Computed values

crystal & case & functional & remark & standard deviation of the whole ESR pattern from In, Ga and H hyperfine splittings (mean over 6 sites) [mT] & standard deviation of the whole ESR pattern from In, Ga and H hyperfine splittings (lowest of 6 sites) [mT] & standard deviation of the whole ESR pattern from In, Ga and H hyperfine splittings (highest of 6 sites) [mT] & scatter (1σ) of the standard deviation of the whole ESR pattern from In, Ga and H hyperfine splittings (over 6 sites) [mT] \\
\hline
amorphous phase of InGaZnO4 (3 K/ps quench) & O vacancy holding one H (charge 0; with one electron trapped on metals) & HSE06 on r²SCAN geometries & not checked against measurements; a learned potential made the glass; such forms are almost never the stable ones; most sites may ionize in a larger cell & 269.8 & 68.1 & 765.1 & 250.0 \\